First-principles data

crystal, space group, functional, result, measured
CaBiO2(NO3), Imm2, r2SCAN + SOC, hole-band spin splitting 68 meV; spin splitting of the conduction band 310 meV, -
LiCeSn2Br8, P2/m, r2SCAN+U, electron occupation of the 5d subshell per cerium atom 1.6; electron occupation of the 4f subshell per cerium atom 1.2; occupied Ce 4f band center relative to the valence band maximum -0.11 eV; electron occupation of the 5s subshell per tin atom 2.0; occupied Sn 5s band center relative to the valence band maximum -5.03 eV; electron occupation of the 5p subshell per tin atom 1.4, -
Ni12AlSb3, #123, r²SCAN, Ni–Al nearest-neighbor distance 2.50 Å; NN Ni–Ni separation 2.50 Å; Ni–Sb nearest-neighbor distance 2.58 Å, -
TlCoSbF6, #143, r2SCAN+U, average electron effective mass 34.00 m0, -
Y5AgTe4, #87, r2SCAN+rVV10, imaginary dielectric function ε_2 (interband only) at 0.5 eV 41; imaginary dielectric function ε_2 (interband only) at 0.75 eV 31; imaginary dielectric function ε_2 (interband only) at 1 eV 32; imaginary dielectric function ε_2 (interband only) at 1.25 eV 21; imaginary dielectric function ε_2 (interband only) at 1.5 eV 11; imaginary dielectric function ε_2 (interband only) at 2 eV 8.1, -
LaAg2Sn2, #11, r²SCAN, V_zz(La) 4.94 ×10²¹ V/m²; EFG asymmetry (La) 0.02; absolute value of the nuclear quadrupole coupling constant of lanthanum 24.6 MHz; max. NQR freq. (La) 5.27 MHz, -
Mn5Ru6Ge, #65, r²SCAN, V_zz(Ge) -0.65 ×10²¹ V/m²; EFG asymmetry (Ge) 0.14; absolute value of the nuclear quadrupole coupling constant of germanium 3.06 MHz; max. NQR freq. (Ge) 0.510 MHz, -
Cd3BeTe4, #215, r2SCAN+rVV10, average electron effective mass 0.14 m0, -
CaYCuZn, #216, r²SCAN, N(E_F) 0.66 per eV per atom, -
C12H10Cl2N2, P21/c, r2SCAN+rVV10, electron occupation of the 2p subshell per carbon atom 2.8; occupied C 2p band center relative to the valence band maximum -4.72 eV; electron occupation of the 1s subshell per hydrogen atom 0.7; occupied H 1s band center relative to the valence band maximum -5.55 eV; electron occupation of the 2p subshell per nitrogen atom 3.6; occupied N 2p band center relative to the valence band maximum -3.12 eV, -
KRuAsO6, #149, r²SCAN, average Bader charge of K 0.91 e; average Bader charge of Ru 2.19 e; average Bader charge of As 2.77 e; average Bader charge of O -0.98 e, -
LaMg5Ge2, #71, r²SCAN, average Bader charge of La 1.33 e; average Bader charge of Ge -3.14 e, -
CuFeIO6, #7, r²SCAN, net magnetization 0.00 μB per atom, -
Zr4C2BiP, #187, r²SCAN, V_zz(P) -0.81 ×10²¹ V/m²; EFG asymmetry (P) 0.00, -
PtRuO4, #14, r²SCAN, antiferromagnetic transition temperature 295 K; mean-field estimate of the ordering temperature 403 K; Θ_CW -326 K; spin wave (SW) bandwidth W_SW 141 meV; largest spin-wave velocity 56 km/s; lowest spin-wave speed c_min 37 km/s, -
Rb2CrU2Se6, #12, r2SCAN+rVV10, formation energy from the elements -1.39 eV/atom, -
CmH2At, R-3m, r2SCAN+rVV10, m_e* in the ab plane 2.2 m0; electron effective mass along the c axis 9.5 m0, -
Zr3C2Sb, #194, r²SCAN, mean atoms-in-molecules (AIM) basin volume for Zr 13.1 Å³; mean atoms-in-molecules (AIM) basin volume for C 15.1 Å³; mean atoms-in-molecules (AIM) basin volume for Sb 28.5 Å³, -
K2NiP2, #63, r2SCAN + SOC, hole-band spin splitting 0.00 meV; valence-band spin-splitting coefficient α 0.00 eV Å; spin splitting of the conduction band 0.00 meV; spin-splitting coefficient α for conduction electrons 0.00 eV Å, -
C6H8CdN6O6, P21/c, r2SCAN + SOC, hole-band spin splitting 0.00 meV; valence-band spin-splitting coefficient α 0.00 eV Å; spin splitting of the conduction band 0.00 meV; spin-splitting coefficient α for conduction electrons 0.00 eV Å, -
Sr2ZnBi2, #72, r2SCAN+rVV10, absolute value of the nuclear quadrupole coupling constant of zinc 3.19 MHz; max. NQR freq. (Zn) 0.953 MHz; V_zz(Bi) -34.4 ×10²¹ V/m²; EFG asymmetry (Bi) 0.27; absolute value of the nuclear quadrupole coupling constant of bismuth 351 MHz; max. NQR freq. (Bi) 58.1 MHz, -
(NH4)2Cu(PO3F)2·2H2O, #12, r2SCAN+rVV10 shifted to the HSE06 gap, absorption threshold for vertical transitions at α = 1 μm⁻¹ 5.37 eV; calculated offset of the absorption onset above the band gap 1.06 eV; absorption threshold for vertical transitions at α = 10 μm⁻¹ 5.40 eV; absorption coefficient at 589 nm from direct transitions 0.00 per μm; ideal solar cell efficiency for a 0.5 μm thick absorber with direct absorption only 0.0 %, -
Ba3Pt3Zn, #63, r²SCAN, volume-normalised absorption cross-section of a small spherical particle in water over 400–700 nm 19 μm²/μm³; volume-normalised absorption cross-section of a small spherical particle in water over 700–1350 nm 8.9 μm²/μm³, -
SrCoSbO5, C2/c, r2SCAN+U, logarithmic volume derivative of the magnetic moment 0.02; bulk modulus under hydrostatic loading 105 GPa, -
LaPt4Al3, #166, r²SCAN, G 61.3 GPa; modulus of elasticity in tension 161 GPa; Poisson coefficient 0.31; density ρ 11.7 g/cm³; bulk modulus under hydrostatic loading 139 GPa; A^U 0.08, -
MnNi7As2Te2, I4/mmm, r²SCAN, V_zz(Mn) -0.53 ×10²¹ V/m²; EFG asymmetry (Mn) 0.00; absolute value of the nuclear quadrupole coupling constant of manganese 4.23 MHz; max. NQR freq. (Mn) 1.27 MHz; V_zz(As) -5.73 ×10²¹ V/m²; EFG asymmetry (As) 0.00, -
CmMoO4Cl, Pc, r²SCAN, average QTAIM charge on Cm 2.23 e; average Bader charge of Mo 2.80 e; average Bader charge of O -1.07 e; average Bader charge of Cl -0.73 e, -
α-bismuth tetratitanate, -, GW (G0W0 from r2SCAN), calculated energy band gap 3.83 eV, "optical gap 3.24 eV (monoclinic, powder, UV-Vis diffuse reflectance)"
BaPuCl4, C2/c, r2SCAN+rVV10, valence band effective density of states N_v at 300 K 2.3e+21 per cm³; splitting between the top valence band and the next same-spin band 0.00 eV, -
Ba2UO2(PO4)2, C2/m, r2SCAN shifted to the HSE06 gap, absorption threshold for vertical transitions at α = 1 μm⁻¹ 4.45 eV; calculated offset of the absorption onset above the band gap 0.19 eV; absorption threshold for vertical transitions at α = 10 μm⁻¹ 4.76 eV; absorption coefficient at 589 nm from direct transitions 0.00 per μm; ideal solar cell efficiency for a 0.5 μm thick absorber with direct absorption only 0.0 %, -
C10H12N2O7, #1, r2SCAN+rVV10, electron occupation of the 2p subshell per carbon atom 2.5; occupied C 2p band center relative to the valence band maximum -4.91 eV; electron occupation of the 1s subshell per hydrogen atom 0.6; occupied H 1s band center relative to the valence band maximum -5.83 eV; electron occupation of the 2p subshell per oxygen atom 4.7; occupied O 2p band center relative to the valence band maximum -3.12 eV, -
CaNiGe3, #65, r²SCAN, ρλ product along the least favorable axis 45.1 ×10⁻¹⁶ Ω m², -